DFT results

PBEsol predicts that BeZnS2 (Pmn21) has a computed bandgap of 2.70 eV.